{"compound": "C4H3KO4", "space_group": "Pbcm, #57", "method": "r²SCAN+rVV10", "density of states effective mass for electrons [m_0]": 7.7, "effective density of states in the conduction band at 300 K [cm^-3]": 5.4e+20, "CB1–CB2 separation [eV]": 0.00, "hole effective mass mp* [m_0]": 8.4, "hole density-of-states effective mass [m_0]": 8.7, "hole effective density of states (Nv) at 300 K [cm^-3]": 6.5e+20}